DFT results

DFT-PBE predicts that MnFeNi6 (P4/mmm) (+1.2% biaxial strain in the (001) plane) has a net magnetic moment μ of 1.24 μ_B/atom.